{"formula": "VPd2Au2", "sg": "I4/mmm, no. 139", "xc": "PET-OMat-S (machine-learned potential)", "formation energy [eV/atom]": -0.2}
{"formula": "Sc2V3O8", "sg": "C2/m, no. 12", "case": "fluorine at the oxygen position (F_O) (next to 1 Sc and 2 V), substituted fraction x = 1/16", "xc": "r²SCAN", "remark": "doubtful: the average over energy may be far from the value at the Fermi level itself, and can even change the other way", "density of states within about 0.4 eV of the Fermi level [states/eV per atom]": 0.236}